ordered HgS0.5Te0.5 (R3m), As_Te, site fraction 1/7 | GGA-PBEsol | density of states within about 0.4 eV of the Fermi energy 0.181 states/eV per atom
Ge2MoSi2W (Amm2), Hf_W, 25% Hf doping | GGA-PBE | density of states within about 0.4 eV of the Fermi energy 0.256 states/eV per atom
CaMnCoP2 (I-4m2), neutral Co-on-Mn antisite, 25-atom cell | GGA-PBEsol | density of states within about 0.4 eV of the Fermi energy 0.548 states/eV per atom
palladium silicide (P31m), Bi_Si (site 2 of 2), site fraction 1/9 | r2SCAN+rVV10 | density of states within about 0.4 eV of the Fermi energy 0.182 states/eV per atom
CuSe4Zr2 (I41/amd), neutral V_Zr, periodic cell with 28 atoms | GGA-PBEsol | density of states within about 0.4 eV of the Fermi energy 0.212 states/eV per atom
WMoN2 (P-3m1), Nb substituting for W, 1 in 9 | GGA-PBEsol | density of states within about 0.4 eV of the Fermi energy 0.442 states/eV per atom
AuTl2 (I4/mcm) | LAK | density of states within about 0.4 eV of the Fermi energy 0.408 states/eV per atom
Se4TaW (P-6m2), I_Se (next to 3 W), site fraction 1/16 | PBE+D3(BJ) | density of states within about 0.4 eV of the Fermi energy 0.341 states/eV per atom
ordered Hf0.5Ti0.5C (R-3m), Ta_Ti, site fraction 1/7 | LAK | density of states within about 0.4 eV of the Fermi energy 0.130 states/eV per atom
Ag2GaLi (Fm-3m), Cd_Ag, site fraction 1/16 | GGA-PBEsol | density of states within about 0.4 eV of the Fermi energy 0.266 states/eV per atom
Sn2GeSi (Pmm2), As substituting for Sn (next to 2 Ge and 2 Sn), 12.5% As | GGA-PBEsol | density of states within about 0.4 eV of the Fermi energy 0.181 states/eV per atom
cuprostibite (dicopper antimonide), neutral N_i, periodic cell with 24 atoms | r²SCAN | density of states within about 0.4 eV of the Fermi energy 0.310 states/eV per atom
N3NbTa2 (P-6) | LDA | density of states within about 0.4 eV of the Fermi energy 0.116 states/eV per atom
NbWS4, P substituting for S (next to 1 Nb and 2 W) in a sheet, 4.17% P | GFN1-xTB (tight binding) | density of states within about 0.4 eV of the Fermi energy 0.620 states/eV per atom
Mo4ScTa (F-43m), Zr_Sc, site fraction 1/4 | rVV10 | density of states within about 0.4 eV of the Fermi energy 0.591 states/eV per atom
NbO2 (Fddd) | GGA-PBE | density of states within about 0.4 eV of the Fermi energy 0.249 states/eV per atom
CGeSiSn (P3m1), neutral Si_Ge, periodic cell with 36 atoms | GGA-PBE | density of states within about 0.4 eV of the Fermi energy 0.086 states/eV per atom
NbWSe2Te2 (P-6m2) | rVV10 (remark: doubtful) | density of states within about 0.4 eV of the Fermi energy 0.512 states/eV per atom
ZrTaB2 (R-3m) | GGA-PBE | density of states within about 0.4 eV of the Fermi energy 0.346 states/eV per atom
FeLiP (P4/nmm), Cu_Fe, site fraction 1/8 | BLYP | density of states within about 0.4 eV of the Fermi energy 0.398 states/eV per atom
SrHfNi2Sb2 (R3m), neutral Sr vacancy, 24-atom cell | GGA-PBEsol | density of states within about 0.4 eV of the Fermi energy 0.258 states/eV per atom
CoNiPt (I4mm) | GGA-PBEsol | density of states within about 0.4 eV of the Fermi energy 1.185 states/eV per atom | spin polarization around the Fermi energy -57.25 % | maximum spin magnetic moment on a single atom 1.815 μB
ordered Ni2Ge0.25Si0.75 (Pm), Au_Ni (site 7 of 8), 12.5% Au doping | r²SCAN | density of states within about 0.4 eV of the Fermi energy 0.421 states/eV per atom
GeSiTi (F222), Nb_Ti (next to 4 Ge and 6 Si), 25% Nb doping | r²SCAN | density of states within about 0.4 eV of the Fermi energy 0.280 states/eV per atom
CaZn2Sb2 (P-3m1), neutral Zn vacancy, 30-atom cell | GGA-PBEsol | density of states within about 0.4 eV of the Fermi energy 0.200 states/eV per atom
CGeSi2 (P63mc) | PBE+D3(BJ) | density of states within about 0.4 eV of the Fermi energy 0.198 states/eV per atom
C3Si4Sn (P3m1) | LDA | density of states within about 0.4 eV of the Fermi energy 0.276 states/eV per atom
C2GeSi2Sn (P3m1) | rev-vdW-DF2 | density of states within about 0.4 eV of the Fermi energy 0.112 states/eV per atom
ordered Sn0.125Ge0.25Si0.625 (P3m1), Al_Ge (next to 1 Ge and 3 Si), site fraction 1/8 | TPSS | density of states within about 0.4 eV of the Fermi energy 0.089 states/eV per atom
Se4TaTi (P-6m2), neutral Ti_Ta, periodic cell with 24 atoms | optB88-vdW | density of states within about 0.4 eV of the Fermi energy 0.555 states/eV per atom
Hf3Se7TaTe (P3m1), neutral V_Se (site 1 of 7), periodic cell with 36 atoms | r²SCAN | density of states within about 0.4 eV of the Fermi energy 0.381 states/eV per atom
CSTi2 (P63/mmc), neutral C_i, periodic cell with 32 atoms | r²SCAN | density of states within about 0.4 eV of the Fermi energy 0.333 states/eV per atom